Computed values

compound	case	method	remark	NQCC C_Q for ¹⁷O [MHz]
non-crystalline InGaZnO4 formed by cooling at 3 kelvin per picosecond	O atom (bonded to 1 Ga and 2 Zn; 3.93 Å from the defect) at an O vacancy holding two H (charge +2; as one H on metal and a hydroxyl; the missing O was bonded to 2 In and 1 Ga; nearest metals Ga at 1.9 Å, In at 2.0 Å, In at 2.3 Å, Ga at 3.3 Å and Zn at 3.6 Å)	HSE06 on r2SCAN geometries	such values missed their lab check; a learned potential made the glass	5.25